First-principles data

## LiCuCl2 in P3m1, trigonal, (11-20) facet, 7.8 Å thick film
DFT-r2SCAN results
remark: doubtful: it includes the strain energy of another functional's geometry
surface energy: 0.2 J/m2

## TiTaAl4 in Amm2, orthorhombic, (010) facet, 3.9 Å thick film
DFT (LDA) results
surface energy: 2.1 J/m2

## NbMoAs4 in C2/m, monoclinic, (100) facet, 8.4 Å thick film
PET-OMat-S (machine-learned potential) results
surface energy: 0.2 J/m2

## alpha-ZrSi in Pnma, (010) surface, 9.5 Å film
DFT-PBEsol results
remark: doubtful: it includes the strain energy of another functional's geometry
surface energy: 2.0 J/m2

## CuPt-ordered InGaP2 in R3m, (11-20) surface, 6.0 Å film
CHGNet 0.3.0 (machine-learned potential) results
surface energy: 0.3 J/m2

## rock-salt InN in Fm-3m, (001) surface, 4.7 Å film
DFT-PBE results
remark: doubtful: it includes the strain energy of another functional's geometry
surface energy: 0.7 J/m2

## AuAl in P21/m, monoclinic, (010) facet, 3.5 Å thick film
DFT-PBEsol results
remark: doubtful: it includes the strain energy of another functional's geometry
surface energy: 1.0 J/m2

## Ru5Si3 in Pbam, (100) surface, 10.4 Å film
DFT (LDA) results
surface energy: 2.9 J/m2

## SnGeO4 in P2/c, monoclinic, (001) facet, 10.1 Å thick film
PBE+D3(BJ) results
remark: doubtful: it includes the strain energy of another functional's geometry
surface energy: 1.7 J/m2

## A-type scandium oxide, (0001) facet, 5.5 Å thick film
PET-OMat-S+D3(BJ) (machine-learned potential) results
surface energy: 0.8 J/m2

## Ni2TlS2 in I4/mmm, tetragonal, (100) facet, 7.4 Å thick film
DFT-PBEsol results
surface energy: 0.5 J/m2

## alpha-hafnium, (10-10) facet, 13.7 Å thick film
DFT-PBE results
remark: doubtful: it includes the strain energy of another functional's geometry
surface energy: 1.9 J/m2

## AlGa2As3 in P3m1, trigonal, (11-20) facet, 4.0 Å thick film
DFT-PBEsol results
surface energy: 0.6 J/m2

## MoRe in R-3m, rhombohedral, (10-10) facet, 6.4 Å thick film
DFT (LDA) results
remark: doubtful: it includes the strain energy of another functional's geometry
surface energy: 3.4 J/m2

## beta-molybdenum disilicide in P6222, hexagonal, (0001) facet, 11.0 Å thick film
r2SCAN+rVV10 results
remark: doubtful: it includes the strain energy of another functional's geometry
surface energy: 2.4 J/m2

## Ga2AlN3 in Imm2, orthorhombic, (010) facet, 4.7 Å thick film
PET-OMat-S (machine-learned potential) results
surface energy: 1.8 J/m2

## ZrO2 (zirconia) in Pca21, orthorhombic, (100) facet, 13.3 Å thick film
PET-OMAD-S (machine-learned potential) results
remark: doubtful
surface energy: 1.4 J/m2
measured: ZrO2 (monoclinic, P21/c): mean surface energy = 2.9 J/m² (surface enthalpy, hydrated surface, averaged over facets, calorimetry on nanoparticles)

## MnFeNi2 in I-4m2, tetragonal, (100) facet, 3.6 Å thick film
PET-OMat-S (machine-learned potential) results
surface energy: 2.1 J/m2

## SrZn2Sb2 in P-3m1, (11-20) surface, 6.7 Å film
SevenNet-0 (machine-learned potential) results
surface energy: 0.4 J/m2

## D022 TaPd3 in I4/mmm, (100) surface, 5.9 Å film
PET-MAD-S 1.6 (machine-learned potential) results
surface energy: 2.3 J/m2

## NiCu3 in Pmmm, orthorhombic, (110) facet, 6.2 Å thick film
DFT-r2SCAN results
remark: doubtful: it includes the strain energy of another functional's geometry
surface energy: 1.7 J/m2

## YScAlN3 in P3m1, trigonal, (11-20) facet, 4.7 Å thick film
DFT (LDA) results
surface energy: 2.7 J/m2

## PdMg3 in Pm-3m, cubic, (111) facet, 4.8 Å thick film
SevenNet-0 (machine-learned potential) results
surface energy: 0.8 J/m2

## PtPdGe2 in Pmc21, orthorhombic, (010) facet, 12.5 Å thick film
DFT-PBE results
surface energy: 1.5 J/m2

## V2MnFe in P4/mmm, tetragonal, (110) facet, 4.0 Å thick film
PET-OMat-S (machine-learned potential) results
surface energy: 2.7 J/m2

## TiMo2 in P21/m, monoclinic, (010) facet, 4.4 Å thick film
PET-OMat-S (machine-learned potential) results
surface energy: 2.3 J/m2

## In3PSb2 in Imm2, orthorhombic, (010) facet, 20.1 Å thick film
DFT-r2SCAN results
remark: doubtful: it includes the strain energy of another functional's geometry
surface energy: 0.4 J/m2

## ScZr3Si4 in Imm2, orthorhombic, (100) facet, 3.8 Å thick film
DFT-PBE results
surface energy: 2.2 J/m2

## Ta (tantalum) in Im-3m, cubic, (001) facet, 16.6 Å thick film
PET-OMat-S (machine-learned potential) results
surface energy: 2.5 J/m2
measured: Ta (bcc, Im-3m): mean surface energy = 2.9 J/m² (value for 0 K)

## TiCu2Al in P4mm, (110) surface, 10.3 Å film
EAM (force field) results
surface energy: 1.3 J/m2

## Ni2AuIn2 in P3m1, trigonal, (11-20) facet, 8.6 Å thick film
DFT-PBE results
remark: doubtful: it includes the strain energy of another functional's geometry
surface energy: 1.1 J/m2

## tetragonal SrTiO3 in I4/mcm, (100) surface, 8.2 Å film
DFT-PBE results
remark: doubtful: it includes the strain energy of another functional's geometry
surface energy: 1.0 J/m2